Computed values

transition-state theory on ωB97M-V//r2SCAN+rVV10 gives bis(ethylcyclopentadienyl)ruthenium adsorbed on a full inhibitor layer of (dimethylamino)trimethylsilane (bound by SiMe3(NMe2) + H* → SiC3H9* + C2H7N; 3.1 per nm²), less one molecule per cell, on hydroxylated monoclinic HfO2(-111), with 2.3 terminal OH and 2.3 bridging OH per nm² (1.31 nm² cell) (remark: not checked against measurements; the reference layer relaxed to a lower form; with estimated vibrations) an Ea(molecular desorption, 250 °C) in the Arrhenius rate law of 0.80 eV, a log10(k_des/s⁻¹) for molecular desorption at 150 °C of 8.7, a log10(k_des/s⁻¹) for molecular desorption at 250 °C of 10.5 and a log10(k_des/s⁻¹) for molecular desorption at 350 °C of 11.7.
transition-state theory on rev-vdW-DF2//r2SCAN+rVV10 gives tricarbonyl(trimethylenemethane)ruthenium adsorbed on a full inhibitor layer of (dimethylamino)trimethylsilane (bound by SiMe3(NMe2) + H* → SiC3H9* + C2H7N; 2.5 per nm²), less one molecule per cell, on low-cristobalite SiO2(101) carrying 4.9 single (non-geminal) silanols per nm² (1.63 nm² cell) (remark: not checked against measurements; with estimated vibrations) an Ea(molecular desorption, 250 °C) in the Arrhenius rate law of 0.52 eV, a log10(k_des/s⁻¹) for molecular desorption at 150 °C of 11.4 and a log10(k_des/s⁻¹) for molecular desorption at 250 °C of 12.6.
transition-state theory on rev-vdW-DF2//r2SCAN+rVV10 gives tetrakis(dimethylamido)hafnium adsorbed on a full inhibitor layer of 1-hexene (bound by BuCHCH2 → C6H11* + ½ H2; 4.4 per nm²), less one molecule per cell, on bare Ru(0001) (1.57 nm² cell) (remark: not checked against measurements; with estimated vibrations) an Ea(molecular desorption, 250 °C) in the Arrhenius rate law of 0.75 eV, a log10(k_des/s⁻¹) for molecular desorption at 150 °C of 10.1, a log10(k_des/s⁻¹) for molecular desorption at 250 °C of 11.9 and a log10(k_des/s⁻¹) for molecular desorption at 350 °C of 13.0.
transition-state theory on optB88-vdW//r2SCAN+rVV10 predicts that MoF6 adsorbed on a full inhibitor layer of ethanol (bound by EtOH → C2H5O* + ½ H2; 6.7 per nm²), less one molecule per cell, on clean W(110) surface (1.48 nm² cell) (remark: not checked against measurements; each molecule is taken to wait as the bound ion; the adsorbed precursor is ionized, so this holds only at about one per cell; the reference layer relaxed to a lower form; with estimated vibrations) has an Ea(molecular desorption, 400 °C) in the Arrhenius rate law of 1.66 eV, a log10(k_des/s⁻¹) for molecular desorption at 250 °C of -0.7, a log10(k_des/s⁻¹) for molecular desorption at 400 °C of 2.9 and a log10(k_des/s⁻¹) for molecular desorption at 550 °C of 5.1.
transition-state theory on r2SCAN+rVV10 gives MoOCl4 adsorbed on TiN(111) slab with F adatoms filling all the positions that would continue the N sublattice (0.93 nm² cell) (remark: not checked against measurements; includes a rearrangement of the surface) an Ea(molecular desorption, 250 °C) in the Arrhenius rate law of 1.21 eV, a log₁₀ of the Arrhenius prefactor for desorption of the intact molecule, in s⁻¹, at 250 °C of 17.8, a log10(k_des/s⁻¹) for molecular desorption at 150 °C of 3.3, a log10(k_des/s⁻¹) for molecular desorption at 250 °C of 6.1, a log10(k_des/s⁻¹) for molecular desorption at 350 °C of 8.0 and a log10(k_des/s⁻¹) for molecular desorption at 450 °C of 9.3.